| Compound | System | Functional | Remark | Change in the valence band offset (GaSe-type InTe's edge minus the polar layer's) [eV] | Change in the conduction band offset (GaSe-type InTe's edge minus the polar layer's) [eV] | Change in the mean electrostatic potential at GaSe-type InTe's atoms relative to the polar layer's [V] |
|---|---|---|---|---|---|---|
| GaSe-like InTe monolayer supported on a polar α-In<sub>2</sub>Se<sub>3</sub>-like Ga<sub>2</sub>Se<sub>3</sub> monolayer | √3×√3 on 2×2 cells, rotated by 30°, the polar layer strained to fit, as the polar layer's dipole switches from away from GaSe-type InTe to toward it | HSE06 on r²SCAN+rVV10 geometries | not checked against measurements | -1.289 | -1.294 | 1.295 |